Computed values

When Be₂Ba₃As₄ in C2/m is calculated with DFT (PBEsol), the lowest optical phonon frequency at Γ (imaginary shown as negative) is 63.39 cm^-1.